Calculated properties

Formula, Case, Method, Remark, Result
amorphous InGaZnO4, "O atom (bonded to 2 In and 1 Ga; 3.51 Å from the defect) at an O vacancy (charge +2; the missing O was bonded to 3 In and 1 Zn; nearest metals In at 2.2 Å, Zn at 2.3 Å, In at 2.4 Å, In at 2.6 Å and Ga at 3.1 Å)", LAK on r2SCAN geometries, such values missed their lab check; a learned potential made the glass, oxygen-17 quadrupolar coupling C_Q 3.70 MHz
"Mo(C6H6)2 adsorbed on hydroxylated α-Al2O3(0001), with 15.3 bridging OH per nm²", "coverage 0.73 per nm², intact", ωB97M-V//r2SCAN+rVV10, not checked against measurements, Ead (negative values indicate attraction to the surface) -0.94 eV
gaseous Ag(NH3)⁻, "singlet, in loosely held pieces, anion of: amminesilver", ωB97X-D3(BJ), -, Hirshfeld atomic charge of Ag -0.87 e
Ta in place of one W atom 4.4 Å below the W(110) surface, -, rev-vdW-DF2, this method missed its lab check on pure metals, "E_sub (Ta replacing W, solid Ta and W as references) -0.49 eV"